Calculated properties

crystal; symmetry; case; theory; remark; result
a Si dangling bond (backed by two Si and one O) near the interface of HfO2/SiO2 on Si(001) (model 2); -; 0.5 Å into the Si from interface 1, the upper (001) face of Si against SiO2, total charge 0, reaction: Si• + HCl → Si-Cl + H; r²SCAN+rVV10; "one path at one site in one model; not checked against measurements"; "energy of the initial state relative to the neutral dangling bond alone and HCl in the gas -0.47 eV; energy of the transition state relative to the neutral dangling bond alone and HCl in the gas 0.06 eV; energy of the final state relative to the neutral dangling bond alone and HCl in the gas -0.36 eV; reaction energy from separated reactants to separated products -0.22 eV"
hydroxylated α-Al2O3(1-102), with 4.1 terminal OH and 4.1 bridging OH per nm², after adsorbing 3.3 HCl per nm²; -; 1.22 nm² cell; r²SCAN+rVV10; "from a provisional projection; the starting surface has a lower form"; "mean ICOHP of the intact back bonds to O before the modification (surface Al bonded to 1 Cl of the added atoms) -5.07 eV; mean ICOHP of the intact back bonds to O after the modification (surface Al bonded to 1 Cl of the added atoms) -4.56 eV"
diamond cubic Si; -; substitutional Ga impurity adjacent to a substitutional Au impurity, charge 0, spin 1, about C3v symmetry, nucleus: Si with 3 Si at 2.34 to 2.36 Å and 1 Au at 2.42 Å, 2.42 Å from the atom with the most spin, mean of 3 alike; PBEsol on HSE06 geometries; "the ground state is unsure; the isotropic part lacks core polarization"; "isotropic ²⁹Si hyperfine coupling a -31.8 MHz; axial ²⁹Si hyperfine coupling b (A∥ = a + 2b) -11.6 MHz"
aqueous cleavage of the Si-O bond of Si(OH)3-OC(O)CH3 (a cluster model of deposited SiO2) by acid hydrolysis with H3O⁺; -; 3 further explicit waters, etchant at 1 mol/L, associative path; PBE0-D3(BJ)/SMD//B3LYP-D4; "this method missed its lab check; the change with temperature is unreliable; probably too high, as the hydronium must stay beside the bond"; "log10 of the Eyring rate per bond in s⁻¹ (80 °C, 1 mol/L of etchant) 2.2; log10 of the Eyring rate per bond in s⁻¹ (160 °C, 1 mol/L of etchant) 2.1"
Ruddlesden-Popper Ba4Ti3O10; -; (001) film at +2% biaxial strain, space group Fmm2, the ideal Ruddlesden-Popper cell's axes a ≤ b; DFT (LDA); "the same calculation in r2SCAN+rVV10 missed its lab check; the cell is polar, so this may be a frozen ferroelectric's response; r2SCAN+rVV10 missed a lab check of how strain shifts anatase's soft mode"; "soft-mode frequency along a 153 cm-1; soft-mode frequency along b 153 cm-1; soft-mode frequency along c 180 cm-1; soft-mode share of the ionic permittivity along a 0.30; soft-mode share of the ionic permittivity along b 0.30; soft-mode share of the ionic permittivity along c 0.24"
hafnon (HfSiO4); -; Pd at the Si position; DD-RSH-CAM; -; "distance from the Pd atom to its nearest neighbour, O (charge -4) 1.97 Å; displacement of the Pd atom from the lattice site (charge -4) 0.85 Å"
gaseous ZnMe(OMe); -; name: methoxo(methyl)zinc; binary-encounter-Bethe (BEB) theory on Hartree-Fock orbitals with an ωB97M-V threshold; not checked against measurements; total electron-impact ionization cross section at 10 eV 0.0540 Å²
α-AlF3(01-12) at its sixfold site; -; ligand transfer F* + HI → I* + HF, which hands I to a top Al atom (originally bonded to 6 F), 1.92 nm² cell; rev-vdW-DF2//r²SCAN+rVV10; "r2SCAN+rVV10 missed its lab check on barriers; a higher saddle may lie on the way; the barrier may be largely the molecule's release from another site"; "activation barrier (from the adsorbed state) 1.00 eV; transition-state energy (relative to the separated reactants) 0.30 eV; reverse barrier (from the adsorbed products) 1.18 eV; overall barrier (largest rise from any state to a later one, desorption included) 1.39 eV"
adsorbate-free Ru (0001) facet; -; C atom (bonded to O and Co, and to 2 Ru of the surface) of intact adsorbed Co(CO)3(NO), coverage 0.99 per nm²; PBEsol ΔSCF on r²SCAN+rVV10 geometries; "not checked against measurements; partly dissociated, with a bond stretched by over 18%"; core-level C 1s binding-energy shift (relative to C bonded to O and Co in gaseous Co(CO)3(NO), after adding the adsorbate-free surface's work function) -3.10 eV
amorphous InGaO_x (In/Ga = 1/5); -; "O atom (bonded to 1 In and 2 Ga; 2.58 Å from the defect) at an O vacancy holding one H (charge +1; as H on metal; the missing O was bonded to 1 In and 2 Ga; nearest metals Ga at 1.8 Å, In at 2.3 Å, Ga at 3.0 Å, Ga at 3.6 Å and Ga at 3.7 Å)"; DFT-r2SCAN; "such values missed their lab check; a learned potential made the glass; includes a lasting rearrangement of the glass"; "quadrupole coupling C_Q of ¹⁷O 2.41 MHz; field-gradient asymmetry η 0.78"
rutile SnO2; -; Ni at the Sn position, charge -2, spin 1, about D2h symmetry, nucleus: O with 3 Sn at 2.04 to 2.09 Å, 4.69 Å from the atom with the most spin, mean of 2 alike; PBEsol on HSE06 geometries; not a gapped ground state in this method; "isotropic ¹⁷O hyperfine coupling a -3.90 MHz; axial ¹⁷O hyperfine coupling b (A∥ = a + 2b) -0.69 MHz; quadrupole coupling eQVzz/h of ¹⁷O 6.34 MHz; net spin on the atom (in its Voronoi cell) 0.008 electrons"
a 5-atom Ir cluster on bare monoclinic WO3(001); -; lowest form found, unreacted with the surface; r²SCAN+rVV10; this method missed its lab check; "energy per atom relative to the bulk metal 2.47 eV; binding energy per atom against free atoms (positive if bound) 5.11 eV; energy to split into adsorbed clusters of 3 and 2 atoms 3.57 eV"
the reaction SiHOC(CF3)(CHC(CF3)(O))* → hfac* + SiH* on Rh(100); -; hfac: hexafluoroacetylacetonate; harmonic transition-state theory on optB88-vdW//rev-vdW-DF2; the same calculation in rev-vdW-DF2 missed its lab check on barriers; "log10 of the forward rate constant in s⁻¹ (200 °C) 9.8; log10 of the forward rate constant in s⁻¹ (300 °C) 10.3; log10 of the forward rate constant in s⁻¹ (400 °C) 10.7; log10 of the backward rate constant in s⁻¹ (300 °C, per site at unit coverages) 6.3"
amorphous InZnO_x (In/Zn = 1/2); -; In atom (bonded to 6 O at 2.13 to 2.23 Å), defect-free, quenched sample 7; HSE06 on r²SCAN geometries; "such values missed their lab check, which had only other elements; a learned potential made the glass"; quadrupole coupling C_Q of ¹¹⁵In 86 MHz
amorphous Ga-Zn oxide (Ga:Zn = 1:2); -; "Zn atom (bonded to 5 O; 3.58 Å from the defect) at an O vacancy (charge +2; the missing O was bonded to 1 Ga and 2 Zn; nearest metals Zn at 1.8 Å, Ga at 1.9 Å, Zn at 2.2 Å, Ga at 3.1 Å and Zn at 3.4 Å)"; DFT-r2SCAN; "not checked against measurements; a learned potential made the glass; includes a lasting rearrangement of the glass; without the cell's charged background, about 0.2 eV higher per unit of positive charge; with the core hole its sign may differ"; "initial-state Zn 1s binding-energy shift (relative to its element's mean in the defect-free film) -0.22 eV; initial-state Zn 1s binding-energy shift (relative to the same atom without the defect) -0.10 eV"
diamond-cubic Ge; Fd-3m; H at an interstitial site adjacent to a vacancy, at the measured lattice, charge -2, spin 1/2, about Cs symmetry, nucleus: Ge with 4 Ge at 2.46 to 2.54 Å, 2.54 Å from the atom with the most spin, mean of 2 alike; r²SCAN on HSE06 geometries; "probably depends on the cell's size; sensitive to the k-mesh; the isotropic part lacks core polarization"; "isotropic ⁷³Ge hyperfine coupling a -25.8 MHz; axial ⁷³Ge hyperfine coupling b (A∥ = a + 2b) -3.29 MHz"
wurtzite ZnO; -; Sb at the Zn position, charge +2, 1 unpaired electron, no free-carrier scattering, 1e20 defects/cm³, averaged over directions; r²SCAN + T-matrix and Boltzmann transport; "this method missed its lab check on dopants that give free carriers; the defect's scattering is probably a little low; leaves out scattering by the defect's spin or reorientation"; lattice thermal conductivity at 300 K (with only the defect's force-constant change) 19.1 W/(m K)
the reaction SiH2Cl2* → SiH2Cl* + Cl* on Si-terminated C54-TiSi2(111) precovered with 5.9 I per nm²; -; 1.36 nm² cell; rev-vdW-DF2; "this method missed its lab check on clean surfaces' barriers; the layer has a lower arrangement that the search missed; the surface itself rearranges; counts from the reactant's rearranged layer; the saddle is mainly another motion than the bond's breaking; it binds differently on the clean surface; the clean surface's value is doubtful"; energy of the transition state less that on the clean surface, both relative to the gas 1.19 eV
amorphous GaZnO_x (Ga/Zn = 1/1); -; "Zn atom (neighbours O at 1.95, 1.99 and 2.04 Å; H at 1.64 Å; nearest metal Zn at 2.84 Å; 1.64 Å from the defect) at interstitial H (charge -1; as H on metal; nearest metals Zn at 1.6 Å, Ga at 1.8 Å, Zn at 2.4 Å, Ga at 3.0 Å and Zn at 3.1 Å)"; LAK ΔSCF on r²SCAN geometries; "not checked against measurements; a learned potential made the glass; usually not the lowest form at this charge; without the cell's charged background, about 0.2 eV higher per unit of positive charge"; core-level Zn 2p binding-energy shift (relative to its element's mean in the defect-free film) -0.26 eV
α-cristobalite SiO2(101) with a single-silanol density of 4.9 nm⁻²; -; "reaction O-GaEt2* + N2O → O-GaEt(OEt)* + N2 (oxidant's insertion; following O-H* + GaEt3 → O-GaEt2* + C2H6; the grafted Ga is bonded to one O and one OH of the surface), 1.63 nm² cell"; r²SCAN+rVV10; -; "highest occupied level of the slab (before the step, relative to vacuum) -6.14 eV; lowest unoccupied level of the slab (before the step, relative to vacuum) -1.47 eV; change in the cell's outward dipole (at the transition state, from the surface before the step) 0.21 e Å"
amorphous-phase HfO2; -; one triplet O2 molecule, at one cell's lowest site, centred 2.2 Å from the nearest atom of the undisturbed glass, closest contact O to O 2.45 Å; r²SCAN on r²SCAN+rVV10 geometries; "not checked against measurements; a learned potential made the glass; the search can miss sites where the gas takes an electron or reacts"; solution energy (from the free gas, negative if bound) 1.24 eV
zincblende GaAs; -; Se at the As position adjacent to N at the As position, charge 0, spin 1/2, about Cs symmetry, nucleus: N with 4 Ga at 2.04 to 2.07 Å, part of the defect, 2.04 Å from the atom with the most spin; r²SCAN on HSE06 geometries; "this charge is never the stable one; the cell is far too small for this state"; "quadrupole coupling eQVzz/h of ¹⁴N -0.15 MHz; net spin on the atom (in its Voronoi cell) 0.067 electrons"
HfZrO4; Pc; C on O's site next to Sc on Hf's site, polar orthorhombic phase, Hf and Zr in alternate (001) planes, charge +1, on the O site with 2 Hf at 2.04 to 2.13 Å and 1 Zr at 2.17 Å; DFT-r2SCAN; the ground state's spin is unsure; "Bader charge of Zr (one atom 3.2 Å from the defect's centre) 2.50 e; Bader charge of O (mean over 3 atoms 3.3 Å from the defect's centre) -1.34 e; Bader charge of Zr (one atom 3.3 Å from the defect's centre) 2.63 e; Bader charge of O (one atom 3.6 Å from the defect's centre) -1.34 e; Bader charge of O (one atom 3.7 Å from the defect's centre) -1.33 e; Bader charge of Zr (one atom 3.9 Å from the defect's centre) 2.67 e"
HfC; Fm-3m; Cd migration by the vacancy mechanism, on C's site, paired with a vacancy of C; optB86b-vdW on r²SCAN geometries; "not checked against measurements; activation energies built on it missed their lab check"; "migration barrier (in all three dimensions) 3.79 eV; top of the highest hop in which the guest moves (above the lowest guest-vacancy pair) 2.45 eV"